Simulation summary

HISS run on Fr2MoOBr5 (#107), keeping the Fr2MoOCl5 lattice finished: largest spin moment on one atom = 0.490 μB
hybrid DFT (HSE06) run on LiTiRhPb (F-43m), at 10 GPa finished: calculated band gap = 1.65 eV